We ran r2SCAN on C5Hf6 (C2/m) and found that its mass density is 12.51 g/cm3, its formation energy ΔE_cp relative to the most competing phases is -14 meV/atom, its cohesive energy E_c is 8.02 eV/atom and its density of states at the Fermi level is 0.21 per eV per atom.
When Br2Eu2P (P-3m1) is calculated with r2SCAN+rVV10, the mass density is 5.42 g/cm3, the formation energy ΔE_cp relative to the most competing phases is 36 meV/atom, the cohesive energy E_c is 4.17 eV/atom and the density of states at the Fermi level is 1.12 per eV per atom.
Measurements on CaMnO6Si2 (C2/c) find a density of 3.52 g/cm³ (johannsenite). We ran r2SCAN+U+rVV10 on CaMnO6Si2 (C2/c) and found that its mass density is 3.59 g/cm3.
We ran r2SCAN on InMg2O6Ta (R3) and found that its mass density is 6.54 g/cm3, its formation energy ΔE_cp relative to the most competing phases is 20 meV/atom and its cohesive energy E_c is 5.83 eV/atom.